First-principles data

compound	system	method	remark	result
InGaZnO4 in the amorphous phase	In atom (bonded to 5 O; 3.04 Å from the defect) at an O vacancy holding one H (charge +1; as H on metal; the missing O was bonded to 1 In, 1 Ga and 2 Zn; nearest metals Ga at 2.0 Å, Zn at 2.2 Å, Zn at 2.4 Å, In at 3.0 Å and Ga at 3.1 Å)	HSE06 on r²SCAN geometries	such values missed their lab check, which had only other elements; a learned potential made the glass	¹¹⁵In C_Q -194 MHz
clean W(110)	reaction HfI4 → HfI3* + I* at a full inhibitor layer of bis(dimethylamino)dimethylsilane (bound by SiMe2(NMe2)2 → SiC4H12N* + C2H6N*; 1.3 per nm²), less one molecule per cell,, 1.48 nm² cell	r²SCAN+rVV10	not checked against measurements	E_TS relative to the separated reactants -4.57 eV; change in transition-state energy on inhibition, inhibited minus uninhibited, most favourable site on each surface 0.62 eV; adsorbed-product state energy with respect to the isolated reactants -4.83 eV
breakdown of Si(CH3)2 already adsorbed on cobalt (0001) into SiCH3* and CH3*	-	optB88-vdW//rev-vdW-DF2	the same calculation in rev-vdW-DF2 missed its lab check	activation barrier relative to the adsorbed reactant 0.55 eV
vacancy-compensated P21/c ZrO2 with 12.5 cation% La and 3.12% of the O sites empty (dopants filling adjacent cation layers in sequence, layer normal along c of the polar phase)	stress-free, Zr28La4O62 cell	DFT-HSE06	not checked against measurements	⟨ε_∞⟩ 4.43
silicon-doped ZrO2 in the polar Pca2_1 phase, Si on 3.12% of cation sites	stress-free, one quasi-random Zr31SiO64 cell, uniform polarization reversal with oxygen crossing the cation planes, through Pbcm	DFT (LDA)	not checked against measurements	polarisation switching barrier 138.1 meV per formula unit; ΔE between final and initial polarization states, E_final − E_initial, with dopants kept on their original sites 0.2 meV per formula unit; spontaneous polarization P_s (half the switched charge along c) 71.5 μC/cm²
gas-phase electron-impact dissociative ionization e + CHClBr → CClBr⁺ + H + 2e	-	ωB97M-V//ωB97X-D3(BJ)	not checked against measurements	thermochemical threshold at 0 K 12.65 eV
second intermediate in the aqueous cleavage of the Si-O bond of SiF3-OGe(OH)3 (a cluster model of SiGe's oxide) by F⁻	3 further explicit waters, etchant at 1 mol/L, associative path; at this point: adduct	B3LYP-D4/C-PCM	-	d(Si–O) for the bond to the leaving group 1.743 angstrom
a-InGaZnO (In:Ga:Zn = 2:2:1)	O atom (bonded to 2 In and 1 Ga; 1.87 Å from the defect) at interstitial H (charge -1; as a hydroxyl; nearest metals Ga at 2.6 Å, In at 2.6 Å, Ga at 2.6 Å, In at 2.7 Å and Ga at 3.1 Å)	DFT-r2SCAN	not checked against measurements; a learned potential made the glass; it may ionize in a larger cell; metals trap two of the electrons, and in HSE06 such forms are almost never as stable as charge +1; without the cell's charged background, about 0.2 eV higher per unit of positive charge; with the core hole its sign may differ	O 1s BE shift (initial state only) vs. mean O BE of the defect-free film 0.60 eV; initial-state oxygen 1s core-electron binding energy minus that of the same atom without the defect 0.83 eV